| crystal | space group | case | theory | remark | result |
|---|---|---|---|---|---|
| KBiO2 | R-3m | at a pressure of 7.5 GPa | r²SCAN | - | change in volume -7.843 % |
| W2Mo2Se7Te | P3m1 | +2% biaxial strain in the (0001) plane | HSE06@PBE | - | theoretical smallest direct gap 1.632 eV |
| LaYAl2O6 | R32 | - | LAK | - | theoretical band gap 5.17 eV |
| Co3Ni2Si10 | I4/mmm | -1.6% biaxial strain in the (110) plane | GGA-PBE | - | strain normal to the (110) plane 2.007 % |
| PdPt5Al6 | C2/m | - | GGA-PBEsol | - | formation energy -0.95 eV per atom |
| LiMn2Te4 | Fd-3m | - | SevenNet-0 (machine-learned potential) | - | volume 27.6 Å³ per atom |
| wurtzite CdTe | P63mc | -0.5% equibiaxial strain in (0001) | Stillinger-Weber (force field) | - | energy relative to the unstrained cell 0.435 meV/atom; mean in-plane stress, positive in tension -0.412 GPa |
| TaWC2 | R-3m | uniaxial [1-100] strain of -1.2% | rev-vdW-DF2 | - | mean Fermi velocity 7.539 10⁵ m/s |
| Ti2CoP2 | P63/mmc | - | GGA-PBE | - | theoretical gap between filled and empty bands at the mesh's k-points, which can be wider than the band gap (0 if under 0.1 eV) 0.00 eV |
| WMoCo6 | P-6m2 | - | RPBE | doubtful: it includes the strain energy of another functional's geometry | formation energy 0.01 eV per atom |
| HfSiN2O | Cc | - | rev-vdW-DF2 | doubtful | hole mass (harmonic mean over directions) 1.892 m_e |
| GeSiO4 | P321 | -2.4% equibiaxial strain in (0001) | CHGNet 0.3.0 (machine-learned potential) | - | energy relative to the unstrained cell 4.470 meV/atom; mean in-plane stress, positive in tension -1.747 GPa |
| Ge6S5Se | P-3m1 | - | PET-OMAD-S (machine-learned potential) | without LO-TO splitting | highest zone-center phonon frequency 242 cm⁻¹ |
| LiNO3 | R-3c | uniaxial [11-20] strain of +1.5% | GGA-PBEsol | - | volume 9.5 Å³ per atom |
| rhombohedral KNbO3 | R3m | +1% uniaxial strain along [11-20] | GGA-PBE | - | energy relative to the unstrained cell 0.087 meV/atom; uniaxial stress, positive in tension 0.483 GPa |
| TiSiO4 | Cmmm | with the lattice vectors of SnSiO4 | GGA-PBEsol | - | lowest optical phonon at the zone centre (negative if imaginary) -136.7 cm⁻¹ |